First-principles data

formula & symmetry & case & method & remark & N adsorption energy (RPBE) [eV] \\
\hline
Pr3Ni6Si2 & Im-3m & (110) surface & RPBE & - & -1.35 \\
Ag5Na2Zn5(001) slab & Pmmm & - & RPBE & relaxed again to a volume 10% larger than its try's & 1.09 \\
HgTh2(211) slab & I4/mcm & - & RPBE & - & -2.65 \\
MgCoGa2 & Cmcm & (010) surface & RPBE & - & -0.03 \\
Ca3Ir(010) slab & Pnma & - & RPBE & - & -0.09 \\
SrZn(101) slab & Pnma & - & RPBE & - & -0.63 \\
Ge2Y(010) slab & Cmmm & - & RPBE & - & -0.05 \\
GeSc3Se2 & Immm & - & RPBE & - & 0.01 \\
BaRh2Si2(110) slab & P21/c & - & RPBE & - & -0.03 \\
Nb2S(001) slab & C2/m & - & RPBE & - & -0.13 \\
MgOSc3(100) slab & Pm-3m & - & RPBE & - & -3.42 \\
Co3InN & Pm-3m & (100) surface & RPBE & - & 0.81 \\